amorphous In-Ga-O with In:Ga = 2:1, In atom (with a share of the trapped electrons; neighbours O at 2.16, 2.19, 2.20 and 2.30 Å; nearest metal In at 2.77 Å; 4.82 Å from the defect) at interstitial H (charge -1; as a hydroxyl; nearest metals In at 2.4 Å, In at 2.5 Å, In at 2.5 Å, In at 2.6 Å and Ga at 3.0 Å) by r2SCAN meta-GGA (remark: not checked against measurements; a learned potential made the glass; metals trap two of the electrons, and in HSE06 such forms are almost never as stable as charge +1; includes a lasting rearrangement of the glass; without the cell's charged background, about 0.2 eV higher per unit of positive charge; with the core hole its sign may differ) -> initial-state In 1s core-level shift (CLS) from the mean In binding energy in the defect-free film 0.40 eV, initial-state indium 1s core-electron binding energy minus that of the same atom without the defect 0.46 eV
amorphous In-Zn-O with In:Zn = 5:1, In atom (bonded to 5 O; 1.90 Å from the defect) at an O vacancy (charge +2; the missing O was bonded to 3 In; nearest metals In at 1.9 Å, In at 2.0 Å, In at 2.2 Å, In at 3.7 Å and In at 3.9 Å) by r2SCAN meta-GGA (remark: not checked against measurements; a learned potential made the glass; without the cell's charged background, about 0.2 eV higher per unit of positive charge; with the core hole its sign may differ) -> initial-state In 1s core-level shift (CLS) from the mean In binding energy in the defect-free film 0.24 eV, initial-state indium 1s core-electron binding energy minus that of the same atom without the defect 0.03 eV